Simulation summary

| compound | functional | work of separation [J/m^2] | shortest interfacial contact distance [angstrom] | interface dipole potential [eV] |
|---|---|---|---|---|
| Fm-3m NaCl(100)/I4_1/amd ScPO4(110) | r²SCAN+rVV10 | 0.293 | 2.25 | -0.535 |